Task: estimate the r²SCAN result for Cr on the In site (Cr(In)) in indium gallium zinc oxide [#160] (ordered model, neutral, 3 unpaired electrons).
Answer: on-site force constant of Cr (softest direction) 16.1 eV/Å², on-site force constant of Cr (intermediate direction) 20.2 eV/Å² and on-site force constant of Cr (stiffest direction) 20.2 eV/Å²

Task: estimate the r2SCAN on HSE06 geometries result for C on O's site next to P on Si's site in alpha-quartz SiO2 [P3221] (charge 0, spin 1/2, about C1 symmetry).
Answer: net spin on all the C atoms 0.78 electrons, net spin on all the O atoms 0.14 electrons, net spin on all the P atoms 0.06 electrons and net spin on all the Si atoms 0.02 electrons